Heusler ScAu<sub>2</sub>Al by PBEsol, quasi-harmonic to first order → PBEsol coefficient of linear thermal expansion (CLTE) at 300 K, averaged over the three axes 16.2 10⁻⁶/K, mean linear CTE (300–1000 K, PBEsol) 16.7 10⁻⁶/K, average Grüneisen parameter at 300 K (PBEsol) 2.71
delta′-LiAl<sub>3</sub> (Pm-3m) by PBEsol, quasi-harmonic to first order → PBEsol coefficient of linear thermal expansion (CLTE) at 300 K, averaged over the three axes 18.9 10⁻⁶/K, average Grüneisen parameter at 300 K (PBEsol) 1.58